According to DFT-PBEsol, Cu2SeTe [No. 187] ([0001] axis strained uniaxially by +0.8%) (remark: without LO-TO splitting) has a top zone-centre optical mode of 185 cm-1.
At the MACE-MPA-0 (machine-learned potential) level, NbTa2RuO8 [No. 65] (remark: without LO-TO splitting) shows a top zone-centre optical mode of 633 cm-1.